First-principles data

crystal & space group & system & experiment & theory & remark & result \\
\hline
CoFePt3Ni3 & P-4m2 & - & - & PET-OMat-S (machine-learned potential) & - & minimum optical phonon frequency ω_min at the Γ point (imaginary modes negative) 85.92 1/cm \\
trinickel silicide & Pm-3m, #221 & - & - & PBE & - & minimum optical phonon frequency ω_min at the Γ point (imaginary modes negative) 195.0 1/cm \\
Ni2In3 & P-3m1, #164 & - & - & PET-OMat-S (machine-learned potential) & - & minimum optical phonon frequency ω_min at the Γ point (imaginary modes negative) 102.3 1/cm \\
MoRu & P4/mmm, #123 & - & - & PBEsol & - & minimum optical phonon frequency ω_min at the Γ point (imaginary modes negative) 160.2 1/cm \\
silicon(IV) oxide & C2/c, #15 & - & SiO2 (amorphous): electronic permittivity = 2.13 & PBE & - & minimum optical phonon frequency ω_min at the Γ point (imaginary modes negative) 60.73 1/cm; ε∞ (isotropic average) 2.202 \\
Fe3CoAu2 & P3m1 & - & - & PET-OMat-S (machine-learned potential) & - & minimum optical phonon frequency ω_min at the Γ point (imaginary modes negative) -43.61 1/cm \\
InGa3P4 & R3m, #160 & +3% biaxial strain in the (0001) plane & - & PBEsol & - & minimum optical phonon frequency ω_min at the Γ point (imaginary modes negative) 52.29 1/cm \\
Ag4AlVO6 & F222, #22 & - & - & SevenNet-l3i5 (machine-learned potential) & - & minimum optical phonon frequency ω_min at the Γ point (imaginary modes negative) 29.90 1/cm \\
PbCdSnH2 & P3m1 & - & - & PBEsol & doubtful & minimum optical phonon frequency ω_min at the Γ point (imaginary modes negative) -86.52 1/cm \\
Nb2S5 & I4/mmm, #139 & - & - & SevenNet-0 (machine-learned potential) & - & minimum optical phonon frequency ω_min at the Γ point (imaginary modes negative) -93.35 1/cm \\
Fe7Pd & Im-3m, #229 & - & - & EAM (force field) & - & minimum optical phonon frequency ω_min at the Γ point (imaginary modes negative) 106.0 1/cm \\
GeSi5 & Imm2, #44 & at 8 GPa & - & PET-OMat-S (machine-learned potential) & - & minimum optical phonon frequency ω_min at the Γ point (imaginary modes negative) 109.5 1/cm \\
Nb2AsP & Imm2, #44 & -1% biaxial strain in the (001) plane & - & PBE & - & minimum optical phonon frequency ω_min at the Γ point (imaginary modes negative) 156.1 1/cm \\
Fe5CdO8 & F-43m, #216 & - & - & SevenNet-l3i5 (machine-learned potential) & - & minimum optical phonon frequency ω_min at the Γ point (imaginary modes negative) 105.4 1/cm \\
SiSn & P63mc & - & - & PBE & - & minimum optical phonon frequency ω_min at the Γ point (imaginary modes negative) 47.47 1/cm \\
TiAl & P-6m2 & - & - & LDA & - & minimum optical phonon frequency ω_min at the Γ point (imaginary modes negative) 187.4 1/cm \\
GeSSe & P3m1, #156 & - & - & rev-vdW-DF2 & - & minimum optical phonon frequency ω_min at the Γ point (imaginary modes negative) 124.5 1/cm \\
WMoN2 & Pmm2 & +0.75% uniaxial strain along [010] & - & SevenNet-l3i5 (machine-learned potential) & - & minimum optical phonon frequency ω_min at the Γ point (imaginary modes negative) 33.60 1/cm \\
Zr2CN & P4/mmm, #123 & +3% biaxial strain in the (100) plane & - & PET-MAD-S 1.6 (machine-learned potential) & - & minimum optical phonon frequency ω_min at the Γ point (imaginary modes negative) 178.5 1/cm \\
CdI2-type stannic selenide & - & +2% biaxial strain in the (0001) plane, other dimensions held & - & PBEsol+D3(BJ) & - & minimum optical phonon frequency ω_min at the Γ point (imaginary modes negative) 130.7 1/cm \\
SrPbZrTiO6 & P4mm & - & - & MACE-MPA-0 (machine-learned potential) & - & minimum optical phonon frequency ω_min at the Γ point (imaginary modes negative) -65.75 1/cm \\
TaWB4 & P-6m2 & - & - & PET-OMat-S (machine-learned potential) & - & minimum optical phonon frequency ω_min at the Γ point (imaginary modes negative) 87.68 1/cm \\
ZrTi7N4 & Amm2, #38 & - & - & GFN1-xTB (tight binding) & - & minimum optical phonon frequency ω_min at the Γ point (imaginary modes negative) -125.4 1/cm \\
InBNP & P-6m2, #187 & - & - & rev-vdW-DF2 & - & minimum optical phonon frequency ω_min at the Γ point (imaginary modes negative) -390.7 1/cm \\
BaSrZr2O6 & R3m, #160 & - & - & rigid-ion Morse (force field) & doubtful & minimum optical phonon frequency ω_min at the Γ point (imaginary modes negative) -67.93 1/cm \\
Mg2CdWTe6 & Fm-3m, #225 & - & - & PET-OMAD-S (machine-learned potential) & - & minimum optical phonon frequency ω_min at the Γ point (imaginary modes negative) -119.2 1/cm \\
Sn2GeSeTe2 & P3m1, #156 & - & - & LDA & - & minimum optical phonon frequency ω_min at the Γ point (imaginary modes negative) 52.95 1/cm \\
La2FeTiO6 & Fm-3m, #225 & - & - & MACE-MPA-0 (machine-learned potential) & - & minimum optical phonon frequency ω_min at the Γ point (imaginary modes negative) -235.8 1/cm \\
rocksalt hafnium(IV) carbide & - & +3% biaxial strain in the (110) plane, other dimensions held & - & PBE & - & minimum optical phonon frequency ω_min at the Γ point (imaginary modes negative) 351.6 1/cm \\
rutile tin(IV) oxide & P42/mnm, #136 & -0.8% uniaxial strain along [001] & - & rigid-ion Morse (force field) & - & minimum optical phonon frequency ω_min at the Γ point (imaginary modes negative) 170.8 1/cm \\
Mn3Co2Al3 & P-6m2, #187 & - & - & SevenNet-0 (machine-learned potential) & - & minimum optical phonon frequency ω_min at the Γ point (imaginary modes negative) -84.61 1/cm \\
PbZnSe2 & R-3m, #166 & - & - & PET-MAD-S 1.6 (machine-learned potential) & - & minimum optical phonon frequency ω_min at the Γ point (imaginary modes negative) -29.85 1/cm \\